According to HSE06, W on C's site in C (Fd-3m) (charge 0, spin 1, about Td symmetry, nucleus: W with 12 C at 1.86 to 2.59 Å, part of the defect and with the most spin) (remark: transition-metal guests' couplings missed their lab check; much of the isotropic part may be the PAW potential's error; the PAW potential made test molecules' isotropic parts too large; the orbital term is left out, and may be large; the isotropic part lacks core polarization; in a test radical the isotropic part was over 25% off the all-electron value) has an A_iso(¹⁸³W) of -80.5 MHz.
At the DD-PBE0 on HSE06 geometries level, a tungsten atom occupying a hafnium lattice site (W(Hf)) in o-HfO2 (Pca21) (charge -2, spin 1, about C1 symmetry, nucleus: W with 6 O at 2.09 to 2.32 Å and 1 Hf at 2.88 Å, part of the defect and with the most spin) (remark: transition-metal guests' couplings missed their lab check; this charge is never the stable one; much of the isotropic part may be the PAW potential's error; the PAW potential made test molecules' isotropic parts too large; the electron may be partly the host's own; the orbital term is left out, and may be large; the isotropic part lacks core polarization) shows an A_iso(¹⁸³W) of -164 MHz.